Simulation summary

- V_O with added N near the a-HfO$_2$/a-In$_3$GaZn$_2$O$_8$ interface, z = 2.9 Å into amorphous In$_3$GaZn$_2$O$_8$, with z = 0 at interface 1: HISS (remark: one site in one model; includes a wider rearrangement of the stack; the same calculation in HSE06 missed its lab check) transition level above valence band of amorphous In3GaZn2O8 (+3/+2) 1.72 eV
- V_O with added S near the a-Al$_2$O$_3$/a-In$_3$GaZn$_2$O$_8$ interface, z = 0.4 Å into amorphous In$_3$GaZn$_2$O$_8$, with z = 0 at interface 1: HISS (remark: one site in one model; a metastable level in HSE06; the passivant doesn't stay bonded at the defect; includes a wider rearrangement of the stack; the same calculation in HSE06 missed its lab check) transition level above valence band of amorphous In3GaZn2O8 (+3/+2) 1.37 eV